Calculated properties

We ran r2SCAN + harmonic transition-state theory on a Si dangling bond backed by two C and one N near the nitrided SiO2/4H-SiC(11-20) interface (0.6 Å into the 4H-SiC from interface 1, total charge 0, reaction: Si-H → bare Si + H on a nearby anion) (remark: one path at one site in one model; the products have a lower arrangement; only H's modes are counted; no tunnelling; the same calculation in HSE06 missed its lab check) and found that its ratio of reverse rate constants for H and D, kr(H)/kr(D), at 125 °C is 4.3 and its ratio of reverse rate constants for H and D, kr(H)/kr(D), at 400 °C is 2.5. We ran r2SCAN meta-GGA on H(i)–Si(Ga) in CuAu-I ordered InGaAs2 in P-4m2 (ordered alloy, ground-state structure in each charge state) (remark: not checked against measurements) and found that its relaxation volume ΔV_rel of the 0 charge state is -0.4 Å^3, its strain derivative of the formation energy in charge state 0 under tensile biaxial strain in the (001) plane is -3 meV/%, its minimum strain derivative of the defect formation energy over orientations, uniaxial tension along [100] of the tetragonal cell, charge state 0 is -3 meV/% and its max. dE_f/dε over orientations (uniaxial stress ∥ [100], tetragonal cell, tensile ε > 0, q = 0) is 0 meV/%. When a C(i) center in β-Si3N4 (charge -1, spin 1/2, about Cs symmetry, nucleus: Si with 3 N at 1.72 to 1.74 Å and 1 C at 1.85 Å, 2.52 Å from the atom with the most spin, mean of 2 alike) is calculated with HSE06 hybrid DFT (remark: the isotropic part lacks core polarization), the A_iso(²⁹Si) is -98.3 MHz and the anisotropic ²⁹Si hyperfine constant b (A∥ = a + 2b) is -4.98 MHz. When Si-H scission by H2O (aq., Si(GeH3)2(OH)-H cluster for SiGe) (in neat water with 3 additional explicit waters, associative route) is calculated with ωB97M-V/C-PCM//B3LYP-D4 (remark: this method missed its lab check; the change with temperature is unreliable), the base-10 logarithm of the per-bond Eyring rate (s⁻¹) in neat water at 80 °C is -4.6 and the base-10 logarithm of the per-bond Eyring rate (s⁻¹) in neat water at 160 °C is -2.9. When the reaction Ti(N(CH3)2)2Cl* → Ti(N(CH3)2)2* + Cl* on Si-terminated C49-TiSi2(021) (axes a < c < b) is calculated with optB88-vdW//rev-vdW-DF2 (remark: this method puts whole depositions too far uphill), the ΔE of reaction with adsorbates at infinite separation is 0.03 eV. We ran transition-state theory on rev-vdW-DF2//r2SCAN+rVV10 on the reaction Mo(CO)6 → Mo(CO)5* + CO at a full inhibitor layer of pyridine (bound by pyridine → pyridine*; 0.9 per nm²) on amorphous Al2O3 with 7.2 OH per nm² (1.11 nm² cell, gas at 10 Pa) (remark: not checked against measurements; one patch of a glass that a learned potential made; the slab has a lower form; with estimated vibrations) and found that its Arrhenius Ea of the reaction from the adsorbed state at 250 °C is 1.06 eV, its log10 k_fwd (k_fwd in s⁻¹, adsorbed reactant) at 250 °C is 2.0, its log10(k_−1/s⁻¹) for the reverse step at 250 °C is 7.3 and its log10 of the reactive uptake coefficient at 250 °C is -8.7. When Nb on Mg's site in MgO in Fm-3m (in its lowest form at each charge) is calculated with DD-r2SCAN (remark: not checked against measurements), the relaxation volume at charge +1, Fermi level at the top of the valence band is 7.0 Å^3 and the relaxation volume in charge state +1 with the Fermi level at the conduction band minimum is 17.4 Å^3. When a Ga atom (bonded to 4 O at 1.79 to 1.94 Å) in low-density a-InGaZnO4 (ρ = 4.75 g/cm³) (quenched sample no. 5, free of defects) is calculated with HSE06 on r2SCAN geometries (remark: such values missed their lab check; a learned potential made the glass; the sign means little, as η is near 1), the nuclear quadrupole coupling constant C_Q of ⁷¹Ga is 23.4 MHz. We ran r2SCAN+rVV10 on the reaction HfCp2Me2 → Hf(C5H5)2Me* + Me* (HfCp2Me2 = bis(cyclopentadienyl)dimethylhafnium) on a-TiO2 with an OH site density of 4.1 sites/nm² (surface cell area 1.46 nm²) (remark: one patch of a glass that a learned potential made) and found that its Hf–O separation at the saddle point for the bond that forms is 2.27 Å, its C–Ti separation at the saddle point for the bond that forms is 2.32 Å, its dTS(Hf–C) of the bond cleaved in the reaction is 2.51 Å and its lower bound on ν_imag of the transition state is 207 1/cm. When a Zn atom (bonded to 3 O; to 4 O without the defect; 2.62 Å from the defect) at an O vacancy (charge 0; the missing O was bonded to 2 In and 2 Zn; nearest metals In at 1.7 Å, In at 2.2 Å, Zn at 2.2 Å, Zn at 2.6 Å and In at 3.4 Å) in amorphous oxide with a metal composition of In:Ga:Zn = 4:2:3 is calculated with r2SCAN meta-GGA (remark: not checked against measurements; a learned potential made the glass; with the core hole its sign may differ), the Zn 1s BE shift (initial state only) vs. mean Zn BE of the defect-free film is 0.74 eV and the Zn 1s BE shift (initial state only, same atom, defective minus pristine) is 0.43 eV. We ran LAK on r2SCAN geometries on an O atom (bonded to 3 In; 3.99 Å from the defect) at interstitial H (charge -1; as a hydroxyl; nearest metals In at 2.3 Å, Zn at 2.3 Å, In at 2.4 Å, In at 2.5 Å and In at 2.9 Å) in amorphous In-Zn oxide (In:Zn = 2:1) (remark: such values missed their lab check; a learned potential made the glass; it may ionize in a larger cell; metals trap two of the electrons, and in HSE06 such forms are almost never as stable as charge +1; includes a lasting rearrangement of the glass) and found that its nuclear quadrupole coupling constant C_Q of ¹⁷O is 3.72 MHz. When Hf(NEt2)4 adsorbed on W(110), with half a layer of O in threefold hollows (2×1) (associative (non-dissociative) adsorption at 0.59 nm⁻²) is calculated with r2SCAN+rVV10, the Q_Bader(adsorbate), net is 0.32 e and the work function shift upon adsorption is -1.02 eV. When gaseous OCH2CF3⁺ (rearranged, cation of: 2,2,2-trifluoroethoxyl radical) is calculated with ωB97M-V//ωB97X-D3(BJ), the 2S+1 (ground state) is 1. When the reaction TeO2Cl2(g) → TeOCl2(g) + O(g) is calculated with CCSD(T)//ωB97X-D3(BJ) (remark: not checked against measurements), the D_0 is 2.13 eV. We ran r2SCAN meta-GGA on interstitial He diffusion in MnP-type NiSi (path: the lowest for long-range travel along one line) (remark: not checked against measurements) and found that its E_mig is 0.88 eV, its activation volume for migration (positive when the barrier increases with pressure) is 3.9 Å^3, its slope of migration energy vs. tensile biaxial strain in the (001) plane is -14 meV/% and its strain derivative of the migration barrier for uniaxial stress along [100] (tensile strain positive) is -17 meV/%. When the reaction Si3H8* + Cl* → SiH3SiH2SiH2* + HCl* on Si-terminated CoSi2(111) is calculated with RPBE//rev-vdW-DF2 (remark: an adsorbed state has a lower form, perhaps behind a barrier; a lower path, on which other bonds change too, may exist; a lower minimum lies just before the saddle; DFT didn't follow the whole path), the E_act vs. separately adsorbed reactants is 1.08 eV. When Nb on Au's site at the coherent twin boundary on (111) in Au in Fm-3m is calculated with r2SCAN meta-GGA (remark: not checked against measurements), the ΔE_seg (site adjacent to the fault plane, nearest position, negative = segregation favored) is 0.083 eV and the segregation energy at the lowest-energy site near the fault (negative = bound) is 0.023 eV. When one Cl atom captured by the Al monovacancy in cubic CoAl in Pm-3m (Cl with 8 Co and 1 Al neighbors) is calculated with r2SCAN meta-GGA (remark: run without spin, though r2SCAN would give the crystal moments), the d_min(Cl-Co) is 2.20 Å, the d_min(Cl-Al) is 2.48 Å and the off-centre distance of chlorine from the closest ideal aluminum site (vacated) is 0.49 Å. When a C atom (bonded to O and Mo; one of 5 alike) of intact adsorbed Mo(CO)6 on pristine monoclinic HfO2(-111) (at a coverage of 0.76/nm²) is calculated with PBEsol ΔSCF on r2SCAN+rVV10 geometries (remark: its lab check passed, but had no case like this), the C 1s core ionization energy (relative to the vacuum level of the surface with no adsorbate, calibrated using one experimental peak) is 291.90 eV. When NH adsorbed on the bare (111) facet of Cu (associative (non-dissociative) adsorption at 1.14 nm⁻²) is calculated with r2SCAN+rVV10, the Q_Bader(adsorbate), net is -0.79 e, the work function shift upon adsorption is -0.25 eV and the adsorbate spin magnetic moment from Hirshfeld partitioning (absolute value) is 0.00 μ_B. We ran RPBE//rev-vdW-DF2 on AlH2(Me-amd)/Rh(111) (Me-amd: N,N'-dimethylacetamidinate) (remark: the same calculation in rev-vdW-DF2 missed its lab check; a bond is so stretched that an adsorbate may be little more than its pieces; some starts fell apart, so it may be short-lived) and found that its E_ads (negative if bound) is -2.62 eV and its ΔE_form (ref. Al(s), CH4(g), NH3(g), H2(g)) is 2.36 eV. We ran harmonic transition-state theory on r2SCAN+rVV10//rev-vdW-DF2 on the reaction COH* → OH* + C* on Al/Sc-terminated Al3Sc(111) (remark: the same calculation in rev-vdW-DF2 missed its lab check on barriers; an adsorbed atom has sunk below the surface; no saddle, as the path falls straight to the products) and found that its log₁₀(k_−1/s⁻¹), reverse step, per site with θ = 1 for each reacting adsorbate, T = 300 °C is -11.9. We ran HSE06-D3//r2SCAN+rVV10 on NO on the 2×1 reconstructed Si(100) surface terminated by one H per dimer atom (associative (non-dissociative) adsorption at 0.85 nm⁻²) (remark: not checked against measurements; at best metastable, as a reacted form is lower in r2SCAN+rVV10) and found that its adsorption energy E_ads (negative = exothermic) is -0.14 eV. When the second intermediate in the aqueous oxidation of the Ga-P bond of Ga(OH)2(H2O)-PH2 (a cluster model of GaP) by H2O2 with H3O⁺ (3 further explicit waters, etchant at 1 mol/L, its parts already together, multistep oxidation; at this point: with the bond whole and no new group other than water on the metal after the oxidant has split) is calculated with B3LYP-D4/C-PCM, the Ga–P_LG distance (LG: leaving group) is 2.361 Å. We ran ωB97M-V//ωB97X-D3(BJ) on gaseous AlF (name: aluminium monofluoride) and found that its vertical ionization energy is 9.81 eV and its adiabatic ionization energy (AIE) is 9.76 eV. When a Cl atom (bonded to Ir of the surface) of adsorbed atomic Cl on Ir(111)-(2×2) with 0.25 ML of O in fcc sites (at a coverage of 0.98/nm²) is calculated with PBEsol ΔSCF on r2SCAN+rVV10 geometries (remark: not checked against measurements), the BE(Cl 2p3/2) + Φ(adsorbate-free surface) − BE(Cl 2p3/2, Cl bonded to H in HCl gas) is -4.64 eV. We ran ωB97M-V//ωB97X-D3(BJ) on the gas-phase dissociative electron attachment e⁻ + Hguan → guan⁻ + H (parent molecule: N,N'-diisopropyl-N'',N''-dimethylguanidine, guan: the neutral radical of the N,N'-diisopropyl-2-dimethylamidoguanidinato ligand) (remark: not checked against measurements) and found that its thermochemical threshold Eth(0 K) is 2.11 eV. We ran r2SCAN+rVV10 on tetragonal P42/nmc HfO2 with Sn substituting 3.12% of the cations (stress-free, Hf31SnO64 SQS supercell, one configuration) and found that its volumetric mass density is 10.490 g/cc and its ω_eff of the polar phonons is 137 1/cm. We ran optB88-vdW//rev-vdW-DF2 on the reaction NH* + O* → OH* + N* on Co/Si-terminated CoSi(100) (remark: not checked against measurements) and found that its ΔE of reaction with adsorbates at infinite separation is 0.54 eV. We ran ωB97M-V//ωB97X-D3(BJ) on the Sn(OH)2⁺ + OH + 2e⁻ channel in electron ionization of gas-phase Sn(OH)3 (remark: not checked against measurements) and found that its thermochemical threshold Eth(0 K) is 11.24 eV. We ran r2SCAN+rVV10 on 1L-MoS2 after S → F exchange of 5.7 S per nm² (1.40 nm² supercell) (remark: a rebuilt layer, which a real surface needn't reach) and found that its q_Mo from Bader analysis before modification, averaged over surface Mo that will bond to 1 added F is 1.33 e, its average Bader charge on surface Mo atoms with 1 added F, after surface modification is 1.38 e, its mean Mo–S back-bond length before modification, for back bonds that stay intact, surface Mo bonded to 1 of the added F is 2.403 Å and its avg. Mo-S back bond length, modified surface, intact bonds, surface Mo with 1 added F is 2.411 Å. We ran HSE06 hybrid DFT on H(i)–N(O) in bixbyite In2O3 in Ia-3 (defect charge +1, electron spin 1/2, point symmetry ~C1) (remark: this charge is never the stable one) and found that its total spin population on the H atoms is 0.00 electrons, its total spin population on the In atoms is -0.01 electrons, its total spin population on the N atoms is 0.85 electrons and its total spin population on the O atoms is 0.16 electrons.